[PBE] CsBaSb4 (Pm), +1% biaxial strain in the (100) plane, other dimensions held: electronic DOS in a window of about ±0.2 eV centered on the Fermi energy = 0.310 states/eV per atom, energy difference ΔE with respect to the unstrained lattice = 1.086 meV per atom, avg. in-plane stress (+ = tension) = 0.423 GPa
[PBE] La2CoAlO6 (P4/mmm), +1% biaxial strain in the (100) plane: V/N = 11.3 Å^3/atom
[PBEsol] In2GaAlAs4 (I-4): theoretical density = 5.141 g/cc, average distance from each atom to its closest neighbor = 2.502 Å, unit-cell parameter a = 5.880 Å, cell length c = 11.70 Å, mean bond length between the As site and its 4 nearest neighbours = 2.544 Å
[MS2] Mg₂ZnO₃ (Immm): theoretical bandgap energy = 2.82 eV
[PBE] RuIr (Pm-3m): theoretical bandgap energy = 0.00 eV
[r2SCAN] gamma-molybdenum monocarbide: electronic DOS in a window of about ±0.2 eV centered on the Fermi energy = 0.198 states/eV per atom, average Fermi velocity = 5.757 10⁵ m/s
[PBEsol] Na3Li3Bi2 (P3m1) (remark: doubtful: the gap is so narrow that the bands may be crossed or inverted): theoretical minimum direct energy gap = 0.077 eV
[RPBE+D3] CaCdZnTe₃ (P3m1): harmonic mean of the directional hole effective masses = 0.459 m0